Simulation summary

LiAgS (space group F-43m) | HSE06 hybrid DFT | net magnetic moment 0.00 μB/atom
Tl<sub>4</sub>BSe<sub>3</sub>Cl (space group R3m, no. 160) | r2SCAN meta-GGA | volume 30.4 Å³/atom
hexagonal Na3Sb (space group P63/mmc) | r2SCAN meta-GGA | net magnetic moment 0.00 μB/atom
SrPb<sub>2</sub>As<sub>2</sub> (space group P-3m1, no. 164) | HSE06 with spin-orbit coupling | band gap by HSE06 with spin-orbit coupling 0.00 eV | inversion energy by HSE06 (negative if inverted) 0.00 eV | topological band gap by HSE06 0.00 eV
ilmenite cadmium metastannate | HSE06 hybrid DFT | volume 13.0 Å³/atom
Ge2HI (space group P3m1) | r2SCAN+rVV10 | hole mass in the heaviest direction 2.54 mₑ | holes' distance to the next band at their edge 0.00 eV | electrons' least distance to the next band, among the states near their edge 2.18 eV | holes' least distance to the next band, among the states near their edge 0.00 eV | distance from the electrons' edge to the other spin's 0.00 eV | distance from the holes' edge to the other spin's 0.00 eV
RbAgTe (space group Pmma, no. 51) | r2SCAN meta-GGA | mean electron effective mass 0.45 m_e
lithium rhenate(VII) (LiReO<sub>4</sub>) (space group P-42<sub>1</sub>m, no. 113) | r2SCAN meta-GGA | formation energy -1.91 eV/atom; vs experimental value: LiReO4 (phase not stated): formation enthalpy = -253.4 kcal/mol (298 K)